Simulation summary

| compound | symmetry | case | method | remark | γ_surf [J/m2] |
|---|---|---|---|---|---|
| trigonal GeO6SrTe (2-1-12) surface | P312 | - | DFT (PBEsol) | - | 0.96 |
| CdGeP2 chalcopyrite (100) surface | - | - | r2SCAN meta-GGA | - | 0.82 |
| defect chalcopyrite Ga2HgTe4 (101) surface | - | - | r2SCAN+rVV10 | - | 0.44 |
| orthorhombic LiN2V (120) surface | Pna21 | - | r2SCAN meta-GGA | - | 1.47 |
| ZrFe3 | R-3m | (01-12) surface | r2SCAN meta-GGA | - | 2.37 |
| rhombohedral InSb2Te4 (0001) surface | R-3m | - | r2SCAN+rVV10 | - | 0.17 |
| orthorhombic Cu2HgSe2SiTe2 (100) surface | Fmm2 | - | r2SCAN meta-GGA | - | 0.42 |
| Zr2O | P312 | (11-21) surface | r2SCAN meta-GGA | - | 1.81 |
| Ta4FeGa | P4/mcc | (210) surface | r2SCAN meta-GGA | - | 2.78 |
| monoclinic Al10MgO16 (110) surface | Cm | - | r2SCAN meta-GGA | may be polar | 1.74 |
| ilmenite-type MgO3Sn (10-14) surface | R-3 | - | r2SCAN+rVV10 | - | 1.50 |
| orthorhombic S2Sc3Si (103) surface | Immm | - | r2SCAN meta-GGA | - | 0.74 |
| tetragonal ordered Mg0.2Cd0.8Se (310) surface | I-4 | - | r2SCAN+rVV10 | - | 0.63 |
| hexagonal Fe3GeZr2 (11-21) surface | P63/mmc | - | r2SCAN meta-GGA | - | 2.24 |
| orthorhombic AuLa4Rh3 (001) surface | Pmm2 | - | r2SCAN meta-GGA | - | 0.76 |
| rhombohedral AsTeZr2 (01-12) surface | R3m | - | r2SCAN meta-GGA | - | 0.82 |
| tetragonal Al4Mn (231) surface | I4/m | - | r2SCAN meta-GGA | - | 1.14 |
| SnS2O6F2 | P21/c | (11-1) surface | r2SCAN+rVV10 | - | 0.26 |
| hexagonal CrRh3 (10-10) surface | P-6m2 | - | r2SCAN meta-GGA | - | 2.33 |
| CuAl2-type BMn2 (101) surface | - | - | r2SCAN meta-GGA | - | 2.35 |
| tetragonal B2Mo2Ta (111) surface | P4/mbm | - | r2SCAN meta-GGA | - | 2.97 |
| cubic N4SiTa3 (211) surface | Pm-3m | - | r2SCAN meta-GGA | perhaps lowered by a distortion | 0.14 |
| orthorhombic antiperovskite OSiSr3 (110) surface | - | - | r2SCAN+rVV10 | - | 0.95 |
| Y3GeSe2 | Immm | (010) surface | r2SCAN meta-GGA | - | 0.71 |
| cubic IrMoTi2 (221) surface | Fm-3m | - | r2SCAN meta-GGA | - | 2.91 |
| hexagonal Cs2Ge3O9Sn (10-10) surface | P63/m | - | r2SCAN meta-GGA | may be polar | 1.34 |
| Pb9(ClO4)2F16 | R-3 | (10-14) surface | r2SCAN+rVV10 | - | 0.41 |
| orthorhombic B2KO6Ta (010) surface | Pmn21 | - | r2SCAN meta-GGA | - | 0.50 |
| MgSO4 | Cmcm | (112) surface | r2SCAN+rVV10 | - | 0.65 |
| orthorhombic Ni2PdSc6 (110) surface | Immm | spin polarization neglected | r2SCAN meta-GGA | - | 1.33 |
| C54 TiSi2 | Fddd | (011) surface | r2SCAN meta-GGA | - | 2.01 |
| orthorhombic AuTe3Y4 (010) surface | Cmmm | - | r2SCAN+rVV10 | - | 0.75 |